model native oxide of Cu: Cu2O(100), bridging OH coverage 5.6 per nm², reaction O-H* + Ru(tmm)(CO)3 → O-Ru(CO)3(tmm·H)* (Ru(tmm)(CO)3 = tricarbonyl(trimethylenemethane)ruthenium) at a full inhibitor layer of bis(dimethylamino)dimethylsilane (bound by SiMe2(NMe2)2 + H* → SiC4H12N* + C2H7N; 1.4 per nm²), less one molecule per cell,, 1.43 nm² surface unit cell, gas-phase pressure of 10 Pa by transition-state theory on rev-vdW-DF2//r2SCAN+rVV10 (remark: not checked against measurements; the product can fall back, so it assumes a further step that takes 1 s; with estimated vibrations) → log10 of the net turnover frequency in s⁻¹ at 150 °C, neglecting competing reactions -11.6, log10 of the net turnover frequency in s⁻¹ at 250 °C, neglecting competing reactions -12.1, log10 of the net turnover frequency in s⁻¹ at 350 °C, neglecting competing reactions -12.3